Simulation summary

Compound	Symmetry	Case	Method	Result
Ti₂CoCu	#123	with the lattice vectors of Ti₂CoAu	PBEsol+SOC	density of electronic states g(E) within roughly 0.2 eV on either side of the Fermi level 1.397 states/eV per atom; maximum site-projected spin moment 0.749 Bohr magnetons; maximum absolute m_orb over all atomic sites 0.039 Bohr magnetons
ordered Ga₀.₅Al₀.₅As	#12	with the lattice vectors of GaAlP₂	r²SCAN	isotropic shear modulus μ (Hill approximation) 45.04 GPa; Young's modulus (Voigt–Reuss–Hill average) 119.3 GPa; polycrystalline Poisson's ratio ν (Hill average) 0.324; vL (polycrystal) 5.914 km/s; polycrystalline transverse sound velocity 3.016 km/s